Simulation summary

Crystal & Symmetry & Method & Result \\
\hline
trigonal RhBr₃ & P-31c & r2SCAN+rVV10 & minimum Rh–Br interatomic distance 2.48 Å \\
orthorhombic Al₅Cu₇Zr & Imm2 & r²SCAN & NN Cu–Cu separation 2.44 Å; minimum Cu–Al interatomic distance 2.47 Å; minimum Zr–Al interatomic distance 2.88 Å \\
monoclinic Ga₂ZnSc₈ & C2/m & r²SCAN & minimum Sc–Zn interatomic distance 2.75 Å; minimum Sc–Ga interatomic distance 2.78 Å \\
orthorhombic CuGdSrTe₂S & Cmcm & r2SCAN+rVV10 & minimum Cu–S interatomic distance 2.44 Å; minimum Cu–Te interatomic distance 2.63 Å; minimum Gd–S interatomic distance 2.79 Å; minimum Sr–S interatomic distance 3.06 Å \\
monoclinic ZrGa₂Cl₆ & P2₁/c & r2SCAN+rVV10 & minimum Zr–Cl interatomic distance 2.46 Å; minimum Ga–Cl interatomic distance 2.91 Å \\
trigonal RhPbLiF₆ & P-31c & r²SCAN & minimum Rh–F interatomic distance 1.98 Å; minimum Li–F interatomic distance 2.04 Å; minimum Pb–F interatomic distance 2.46 Å \\
Y2ZrIr2In3 & Amm2 & r²SCAN & minimum Zr–Ir interatomic distance 2.74 Å; minimum Ir–In interatomic distance 2.91 Å; minimum Y–Ir interatomic distance 2.94 Å \\
TiCuAuAl & F-43m & r²SCAN & minimum Au–Al interatomic distance 2.69 Å; minimum Ti–Cu interatomic distance 2.69 Å \\